We ran SCAN+rVV10 on Ir3NiSi2 in P-4m2 and found that its V/N is 13.8 A^3/atom.

We ran SevenNet-0 (machine-learned potential) on PdAu2Sn4 in R-3m (remark: doubtful: it relaxed to a cell whose proportions differ from the given one's by over 8%) and found that its lowest zone-center optical phonon frequency (negative if imaginary) is 28.54 1/cm.

We ran PBEsol on ordered Sr0.5Ca0.5O in R-3m (-1.5% equibiaxial strain in (11-20)) and found that its lowest zone-center optical phonon frequency (negative if imaginary) is 142.1 1/cm, its mean phonon thermal conductivity κph at a temperature of 300 K is 9.015 W/m-K, its lattice thermal conductivity perpendicular to the c axis at 300 K is 9.183 W/m-K, its c-axis component of the lattice thermal conductivity tensor at 300 K is 8.680 W/m-K and its lattice thermal conductivity (κxx + κyy + κzz)/3 at 300 K with one isotope per element is 9.084 W/m-K.

When LaInGe in P3m1 is calculated with revTPSS (remark: doubtful: it includes the strain energy of another functional's geometry), the ΔHf is -0.64 eV per atom.

When CdZn2S3 in I-4m2 (+2.25% equibiaxial strain in (001)) is calculated with LDA, the effective mass of electrons is 0.14 m₀.

When Pd7Zn in I4/mmm is calculated with r2SCAN+SOC, the ΔHf is -0.18 eV per atom.

We ran HSE06 on ordered In0.8Al0.2N in I-4m2 and found that its effective mass of electrons is 0.11 m₀.

When unstrained Ga0.5Al0.5As (alloy, F-43m) is measured, the thermal conductivity is 11 W/(m K) (alloy). We ran PBEsol on ordered Ga0.5Al0.5As in P3m1 (+1% equibiaxial strain in (0001)) (remark: doubtful: two programs disagree under PBEsol) and found that its c-axis component of the lattice thermal conductivity tensor at 300 K is 29.47 W/m-K.

When Ga2Al3PN4 in R3m is calculated with r2SCAN, the V/N is 12.4 A^3/atom.

When Ba2SH2 in P-3m1 (external pressure of 8 GPa) is calculated with HSE06, the calculated direct gap Eg,dir is 3.044 eV.

We ran PET-OMat-S (machine-learned potential) on Au4Al3 in I4/mmm and found that its ΔHf is -0.38 eV per atom.

We ran HSE06 on MgRuIrGa in F-43m (remark: without LO-TO splitting) and found that its highest Γ-point phonon frequency is 344 1/cm.